Si(001)-2×1 surface without adsorbates, band of the bend of SiH bonded to two Cl and Si (the higher in wavenumber of 2 such; one mode per cell) at the reacting site after the step SiH2Cl2(g) → SiHCl2* + H* (at the two atoms of one dimer (bare Si and bare Si)), cell covering 2.4 square nanometres by PBEsol (remark: not checked against measurements; the product may have lower forms; rough, from few k-points) => infrared intensity per cell, sum of the two in-plane polarizations 53 km/mol
low-cristobalite SiO2(101) (NH2 coverage: 4.9 nm⁻²), band of the Si-N stretch of NH2 bonded to Hf and Si (mixed with the motion of the slab's own bonds; one mode per cell) at the reacting site after the step N-H* + Hf(NEtMe)4 → N-Hf(NEtMe)3* + HNEtMe, cell covering 1.6 square nanometres by PBEsol (remark: not checked against measurements; one of several forms of this termination; the product may have lower forms; less sure, as it couples to atoms that were held; rough, from few k-points) => infrared intensity per cell, sum of the two in-plane polarizations 180 km/mol